{"compound": "monoclinic HfO2(-111), starting from the bare surface, with 2 Cl put in place of O at 0.8 per nm²", "system": "recoil ejection of Hf from the surface, kick along the outward normal to the Hf atom, which has 5 Hf-O and 2 Hf-Cl bonds to the surface and lies 1.77 Å below the highest atom, 1.31 nm² cell at 0 K, one trajectory after a recoil of 25.53 eV, the departing fragment being the kicked atoms with any ligands that hung on them, less any that have broken away", "method": "r2SCAN molecular dynamics", "E_⊥ of the departing fragment at 107.06 fs [eV]": 2.12, "E_⊥ of the departing fragment at 143.96 fs [eV]": 1.29, "E_⊥ of the departing fragment at 184.58 fs [eV]": 2.28}